{"compound": "Ni3AuN", "space_group": "Pm-3m", "method": "OFR2", "remark": "the magnetic order is undecided", "net magnetic moment μ [Bohr magnetons per atom]": 0.13}
{"compound": "cubic CrCs₂F₆Na", "space_group": "Fm3̄m, #225", "method": "r2SCAN+U", "remark": "the magnetic order is undecided", "net magnetic moment μ [Bohr magnetons per atom]": 0.30}
{"compound": "orthorhombic GeI₂", "space_group": "Fddd, #70", "method": "r2SCAN+rVV10", "net magnetic moment μ [Bohr magnetons per atom]": 0.00}
{"compound": "La2MgSnO6", "space_group": "P21/c", "method": "r2SCAN+U", "net magnetic moment μ [Bohr magnetons per atom]": 0.00}